First-principles data

Task: estimate the vdW-DF3-opt1 result for Hf₄Mo [#87].
Answer: density of electronic states g(E) within roughly 0.2 eV on either side of the Fermi level 1.200 states/eV per atom

Task: estimate the PBEsol+D3(BJ) result for SrCuAsF [P4/nmm] (+2.25% shear strain between [100] and [001]).
Answer: density of electronic states g(E) within roughly 0.2 eV on either side of the Fermi level 0.379 states/eV per atom

Task: estimate the HSEsol result for Pd₂CuSn₄ [#166] ([0001], [11̄00] shear strain component = +5.4%).
Answer: density of electronic states g(E) within roughly 0.2 eV on either side of the Fermi level 0.285 states/eV per atom, energy difference ΔE with respect to the unstrained lattice 8.737 meV atom⁻¹ and shear stress 2.397 GPa

Task: estimate the r²SCAN result for PdF₃ [#167] ([11̄00], [112̄0] shear strain component = +1.8%).
Answer: density of electronic states g(E) within roughly 0.2 eV on either side of the Fermi level 0.562 states/eV per atom, energy difference ΔE with respect to the unstrained lattice 0.210 meV atom⁻¹ and shear stress 0.285 GPa

Q: What does r²SCAN+SOC give for Ba₂Au₂Sn [#71] (ε_biax = +3% in the (100) plane, all other strains zero)?
A: The density of electronic states g(E) within roughly 0.2 eV on either side of the Fermi level is 0.310 states/eV per atom, the energy difference ΔE with respect to the unstrained lattice is 15.41 meV atom⁻¹ and the average in-plane stress (tensile positive) is 2.549 GPa.

Q: What does rev-vdW-DF2 give for TaRu5 [Cmmm]?
A: The density of electronic states g(E) within roughly 0.2 eV on either side of the Fermi level is 1.014 states/eV per atom.

Q: What does LAK give for Hf₂MoPt [#225]?
A: The density of electronic states g(E) within roughly 0.2 eV on either side of the Fermi level is 0.286 states/eV per atom and the Fermi velocity averaged over the Fermi surface is 3.895 10⁵ m/s.

Task: estimate the PBEsol+SOC result for FeCo₂Mg₄ [#139].
Answer: density of electronic states g(E) within roughly 0.2 eV on either side of the Fermi level 1.196 states/eV per atom, maximum spin magnetic moment on a single atom 2.152 Bohr magnetons and largest orbital moment magnitude on any atom 0.108 Bohr magnetons

Q: What does HISS give for TiTaGaC [#164] (+3% biaxial strain parallel to (0001))?
A: The density of electronic states g(E) within roughly 0.2 eV on either side of the Fermi level is 0.267 states/eV per atom, the energy difference ΔE with respect to the unstrained lattice is 31.22 meV atom⁻¹ and the average in-plane stress (tensile positive) is 11.12 GPa.

Q: What does HSE give for Sr₂NiP [#38]?
A: The density of electronic states g(E) within roughly 0.2 eV on either side of the Fermi level is 0.631 states/eV per atom and the Fermi velocity averaged over the Fermi surface is 2.973 10⁵ m/s.

Q: What does AM05 give for Zr₂BiSb [#160] (-2.25% strain applied along the [0001] axis)?
A: The density of electronic states g(E) within roughly 0.2 eV on either side of the Fermi level is 0.304 states/eV per atom and the Fermi velocity averaged over the Fermi surface is 2.935 10⁵ m/s.

Q: What does DFT-LDA give for MgScIrPb [F-43m]?
A: The density of electronic states g(E) within roughly 0.2 eV on either side of the Fermi level is 0.134 states/eV per atom.